1. Mo2WGe2 (P4/mbm), keeping the Ti2WGe2 lattice: PET-OMat-S (machine-learned potential) elastic constant C44 88.01 GPa, Poisson's ratio (Hill) 0.378, longitudinal sound velocity vl (polycrystalline) 4.696 km/s, polycrystalline shear wave velocity 2.081 km/s, Debye temperature from elastic constants 279.1 K
2. Rh3Zn2As (P-3m1): PET-OMAD-S (machine-learned potential) (remark: without LO-TO splitting) highest phonon wavenumber at q = 0 (without LO–TO splitting) 231 cm^-1
3. Ti5In2Sn (I4/mmm): r2SCAN meta-GGA density of states within about 0.2 eV of the Fermi energy 0.940 states/eV per atom
4. LaPtPb2Si (I4mm), uniaxial strain ε = -1.2% along [110]: optB88-vdW cell volume per atom 25.8 Å³ per atom
5. MnAl (Pm-3m), spins up-up-down-down: DFT-LDA net magnetization 0.00 μB per atom
6. LaCuF6 (R-3m), keeping the AcCuF6 lattice: mBJ maximum local spin moment 1.289 μ_B
7. In2TaNbO8 (P2), +2.4% biaxial strain in the (010) plane: HSE06@PBE calculated direct gap Eg,dir 5.168 eV
8. PbS2O8 (C2/m): DFT-LDA cell volume per atom 12.8 Å³ per atom
9. MnInGe (I4mm): GGA-PBEsol density of states within about 0.2 eV of the Fermi energy 0.558 states/eV per atom, Fermi velocity averaged over the Fermi surface 3.503 10⁵ m/s, spin polarization ratio near the Fermi energy 8.05 %, maximum local spin moment 1.869 μ_B
10. LiBa2CuP2 (P-6m2): N12 ΔHf -0.70 eV/atom
11. CrRu2Pt6 (C2/m): r2SCAN meta-GGA (remark: not the ground state; doubtful) calculated VBM–CBM gap 0.00 eV
12. BiSbSTe2 (Imm2): SevenNet-l3i5 (machine-learned potential) cell volume per atom 30.1 Å³ per atom
13. Co3Zn2Sn (P-3m1): AM05 (remark: doubtful: it includes the strain energy of another functional's geometry) ΔHf -0.07 eV/atom
14. MnAu3In (P21/m): r2SCAN meta-GGA ΔHf -0.25 eV/atom
15. Ti2NbMoS8 (Pmm2): r2SCAN+rVV10 longest S bond length in the first coordination shell 2.480 Å
16. Pt4Co2PdNi (Amm2): EAM (force field) bulk modulus B0 216 GPa